Computed values

rev-vdW-DF2 predicts that the reaction Sc(acac)3* → Sc(acac)2* + acac* on Al/Sc-terminated Al3Sc(111) precovered with 6.9 H per nm² (2.03 nm² cell, acac: acetylacetonate) (remark: the search may have missed a lower arrangement of the layer; DFT didn't follow the whole path) has a length of the breaking Sc-O bond in the transition state of 2.96 Å, an absolute value of the transition-state imaginary frequency, frozen slab of 83 cm⁻¹, a transition-state net Bader charge of the adsorbate of -2.16 e and a change in forward activation energy on including zero-point energy of -0.03 eV.